Simulation summary

Q: What does WC give for LaTi2Ga2 in I4/mmm?
A: The net moment is 0.34 μB per atom.

Task: estimate the DFT (LDA) result for BrI5MnRb2 in I4mm, No. 107.
Answer: net moment 0.35 μB per atom

Task: estimate the DFT-HSE06 result for CaMnCr4Se8 in F-43m (+1% uniaxial strain along [111]).
Answer: net moment 1.21 μB per atom

Q: What does DFT (LDA) give for YRhCoP2 in I-4m2 (remark: not the ground state)?
A: The net moment is 0.00 μB per atom.

Task: estimate the DFT-PBEsol result for Ba2Li2CoO2Se2 in I4/mmm.
Answer: net moment 0.25 μB per atom

Task: estimate the DFT-r2SCAN result for CoMgMnNi in F-43m, No. 216.
Answer: net moment 1.18 μB per atom

Task: estimate the r2SCAN+rVV10 result for CuGe2MnY in I-4m2, No. 119 (uniaxial strain ε = -0.75% along [110]).
Answer: net moment 0.74 μB per atom

Q: What does PBEsol+U give for SrVF6 in R-3m (+1% biaxial strain in the (11-20) plane)?
A: The net moment is 0.12 μB per atom.

Q: What does TM give for AlCo3 in Fm-3m, No. 225?
A: The net moment is 1.06 μB per atom.

Task: estimate the PBEsol+SOC result for CoGeIrMn in F-43m, No. 216 (under 9 GPa pressure).
Answer: net moment 1.24 μB per atom

Task: estimate the PBEsol+SOC result for ordered CoPt4Zn0.5Cd0.5 in I4/mmm, No. 139.
Answer: net moment 0.43 μB per atom

Q: What does DFT-PBEsol give for FeNi9V2 in Immm, No. 71?
A: The net moment is 0.30 μB per atom.

Q: What does PBEsol+SOC give for Cu2Ge2Nd in I4/mmm, No. 139?
A: The net moment is 0.65 μB per atom.

Task: estimate the DFT-HSE06 result for Rb2RuClBr5 in I4mm (on the lattice of Cs2RuClBr5).
Answer: net moment 0.22 μB per atom

Task: estimate the DFT-HSE06 result for Co7Al in Fm-3m.
Answer: net moment 1.42 μB per atom

Task: estimate the EV93 result for Fe2Na2OTe2 in I4/mmm, No. 139.
Answer: net moment 1.14 μB per atom

Q: What does SCAN+rVV10 give for VInSbF6 in P3 (-1% biaxial strain in the (0001) plane)?
A: The net moment is 0.33 μB per atom.

Q: What does DFT-PBEsol give for Co2Cu2NiPt in P4/mmm, No. 123?
A: The net moment is 0.67 μB per atom.

Q: What does WC give for Sr2CrNbO6 in C2/m (+3% uniaxial strain along [010]) (remark: not the ground state)?
A: The net moment is 0.30 μB per atom.

Task: estimate the LDA (VWN) result for S2Se2SnV in P-3m1, No. 164.
Answer: net moment 0.17 μB per atom

Q: What does PBEsol+SOC give for MnO2Pd in R-3m, No. 166?
A: The net moment is 0.77 μB per atom.

Q: What does DFT-r2SCAN give for Bi2CoO6 in P-31m, No. 162 (uniaxial strain ε = +1.6% along [0001])?
A: The net moment is 0.34 μB per atom.

Q: What does DFT-PBEsol give for Na2MnSnTe4 in P-4?
A: The net moment is 0.00 μB per atom.

Q: What does WC give for EuIrGe2 in R-3m?
A: The net moment is 1.67 μB per atom.